First-principles data

Task: estimate the DFT-r2SCAN result for RbNaNiO3 in C2/c, #15.
Answer: valence-band-edge weight projected onto oxygen p orbitals 69 %

Q: What does r2SCAN+U give for LiMn3O6 in P1, #1?
A: The volume per atom is 9 Å3/atom.

Task: estimate the r2SCAN+rVV10 result for Pb2MgF6 in R3, #146.
Answer: mass per unit volume 6.95 g/cc and cohesive energy 4.41 eV atom⁻¹

Q: What does DFT-PBE give for KY2AsTe2 in P-3m1?
A: The volume per atom is 32 Å3/atom.

Q: What does DFT-r2SCAN give for SbSeI in Pnma, #62?
A: The E_form is -0.3 eV atom⁻¹.
In the lab, it shows a formation enthalpy of -22.3 kcal/mol (vapour pressure measurement).

Task: estimate the DFT-r2SCAN result for Cs2(OH)2·H2O in C2.
Answer: mass per unit volume 3.67 g/cc, energy relative to competing phases 17 meV atom⁻¹ and cohesive energy 3.46 eV atom⁻¹

Task: estimate the r2SCAN+rVV10 result for PbHgO in P4/nmm.
Answer: mass per unit volume 10.32 g/cc, cohesive energy 3.05 eV atom⁻¹ and total density of states (TDOS) at EF 0.047 per eV per atom

Task: estimate the DFT-HSE06 result for V6O13 in Cm, #8.
Answer: calculated bandgap energy 0.0 eV
In experiments on V6O13 (phase not stated), the band gap is 0.12 eV (100 K, insulating phase, approximate, angle-integrated photoemission gap, soft X-ray photoemission).